First-principles data

Formula & Space group & Theory & Remark & Result \\
\hline
ordered Sn$_{0.2}$Ge$_{0.8}$Te & Cm, #8 & DFT-PBEsol & doubtful: the gap is so narrow that the bands may be inverted & m$_h$* (harmonic average over directions) 0.069 m_e \\
Sn$_2$PbGe$_5$Te$_2$Se$_6$ & Cm, #8 & r2SCAN+rVV10 & - & m$_h$* (harmonic average over directions) 0.537 m_e \\
ordered Pb$_2$Hf$_{0.5}$Zr$_{0.5}$SnO$_6$ & Amm2, #38 & r2SCAN+rVV10 & - & m$_h$* (harmonic average over directions) 0.699 m_e \\
Pb2MoWO8 & I-4 & DFT-PBEsol & - & m$_h$* (harmonic average over directions) 1.366 m_e; shear modulus (VRH average) 26.06 GPa; E$_{Hill}$ 70.02 GPa; highest Gamma-point phonon wavenumber of the calculated cell 895.9 cm^-1; energy of mixing ΔE$_{mix}$ (reference states: PbWO$_4$ and PbMoO$_4$, both in space group I41/a) 0.192 meV per atom; ν$_H$ 0.344 \\
CdZn3S3O & Amm2 & DFT-PBEsol & doubtful: the gap is so narrow that the bands may be inverted & m$_h$* (harmonic average over directions) 0.228 m_e \\
ordered CdSe$_{0.1}$S$_{0.1}$Te$_{0.8}$ & Pm, #6 & TPSS & - & m$_h$* (harmonic average over directions) 0.190 m_e \\
alpha-HfNCl & - & GLLB-SC & doubtful & m$_h$* (harmonic average over directions) 0.580 m_e \\
Nb$_2$SbO$_7$F & Amm2, #38 & DFT (LDA) & doubtful & m$_h$* (harmonic average over directions) 1.739 m_e \\
ordered Sn$_{0.5}$Ge$_{0.5}$AlO$_3$ & R3, #146 & DFT-PBEsol & - & m$_h$* (harmonic average over directions) 1.553 m_e \\
sodium zinc tin oxide Na$_2$ZnSnO$_4$ & C2/m, #12 & DFT-PBEsol & doubtful & m$_h$* (harmonic average over directions) 1.760 m_e \\
rubidium potassium selenide RbKSe$_3$ & Cm, #8 & DFT-PBEsol & - & m$_h$* (harmonic average over directions) 1.190 m_e \\
As$_2$SSeCl$_2$ & P2$_1$/m, #11 & PBE+D3(BJ) & - & m$_h$* (harmonic average over directions) 1.123 m_e \\
ordered W$_{0.5}$Mo$_{0.5}$SeTe & Pm, #6 & DFT (LDA) & - & m$_h$* (harmonic average over directions) 1.105 m_e \\
ordered Na$_{0.5}$Li$_{0.5}$AlO$_2$ & C2/m, #12 & DFT-PBE & doubtful & m$_h$* (harmonic average over directions) 2.393 m_e \\
AuGaGeTe$_2$Se$_2$ & C2, #5 & DFT-PBE & doubtful: the gap is so narrow that the bands may be inverted & m$_h$* (harmonic average over directions) 0.091 m_e \\
ordered CdSn$_{0.5}$Si$_{0.5}$O$_3$ & R3, #146 & DFT-PBE & doubtful & m$_h$* (harmonic average over directions) 1.465 m_e \\